Simulation summary

Mg5In2Sn [Immm]
functional: r2SCAN meta-GGA
shear modulus: 23.5 GPa
tensile modulus: 60.6 GPa
Poisson ratio: 0.29
theoretical density: 4.33 g/cm^3
B: 47.6 GPa
universal anisotropic index: 0.09

ordered AgGa0.5Al0.5Se2 [I-4, no. 82]
functional: r2SCAN+rVV10
shear modulus: 15.0 GPa
tensile modulus: 41.6 GPa
Poisson ratio: 0.38
theoretical density: 5.35 g/cm^3
B: 59.8 GPa
universal anisotropic index: 0.60

LaCuPb [P63/mmc, no. 194]
functional: r2SCAN meta-GGA
shear modulus: 40.0 GPa
tensile modulus: 99.8 GPa
Poisson ratio: 0.25
theoretical density: 8.76 g/cm^3
B: 63.4 GPa
universal anisotropic index: 0.28

La2RuIr3As4 [P-4m2, no. 115]
functional: r2SCAN meta-GGA
shear modulus: 70.3 GPa
tensile modulus: 184 GPa
Poisson ratio: 0.31
theoretical density: 11.2 g/cm^3
B: 162 GPa
universal anisotropic index: 0.04

Cd2Mn3O8 [C2/m, no. 12]
functional: r2SCAN+U
shear modulus: 57.1 GPa
tensile modulus: 153 GPa
Poisson ratio: 0.34
theoretical density: 5.86 g/cm^3
B: 156 GPa
universal anisotropic index: 1.3

C2H8I2N4S2 [C2/c]
functional: r2SCAN+rVV10
shear modulus: 7.5 GPa
tensile modulus: 19.3 GPa
Poisson ratio: 0.28
theoretical density: 2.69 g/cm^3
B: 13.5 GPa
universal anisotropic index: 1.5

AgGeO(AsO4) [C2/c, no. 15]
functional: r2SCAN meta-GGA
shear modulus: 44.9 GPa
tensile modulus: 121 GPa
Poisson ratio: 0.35
theoretical density: 6.04 g/cm^3
B: 128 GPa
universal anisotropic index: 3.5

PtZnGe [F-43m, no. 216]
functional: r2SCAN meta-GGA
shear modulus: 16.3 GPa
tensile modulus: 47.1 GPa
Poisson ratio: 0.44
theoretical density: 10.7 g/cm^3
B: 133 GPa
universal anisotropic index: 0.73

Ba3Al2Si4 [C2/m]
functional: r2SCAN meta-GGA
shear modulus: 41.3 GPa
tensile modulus: 98.8 GPa
Poisson ratio: 0.20
theoretical density: 3.98 g/cm^3
B: 53.3 GPa
universal anisotropic index: 0.08

Cs3ZnCl5 [I4/mcm, no. 140]
functional: r2SCAN+rVV10
shear modulus: 9.6 GPa
tensile modulus: 24.1 GPa
Poisson ratio: 0.26
theoretical density: 3.58 g/cm^3
B: 16.5 GPa
universal anisotropic index: 0.62

YbCuPb [P63/mmc]
functional: r2SCAN meta-GGA
shear modulus: 31.7 GPa
tensile modulus: 80.5 GPa
Poisson ratio: 0.27
theoretical density: 10.9 g/cm^3
B: 53.8 GPa
universal anisotropic index: 0.42

Ca2ScVO6 [P21/c, no. 14]
functional: r2SCAN meta-GGA
shear modulus: 97.6 GPa
tensile modulus: 247 GPa
Poisson ratio: 0.26
theoretical density: 3.97 g/cm^3
B: 175 GPa
universal anisotropic index: 0.09